r2SCAN predicts that AlMo on amorphous ZrO2 (remark: a learned potential made the glass) has a vacuum WF of the gate electrode with the dielectric removed of 4.164 eV and a work of separation with slabs frozen at the interface geometry of 2.468 J/m^2. r2SCAN predicts that a film of Mo$_{3}$S$_{4}$ on β-Ga$_{2}$O$_{3}$ (001) has an interface energy of 1.03 J/m^2.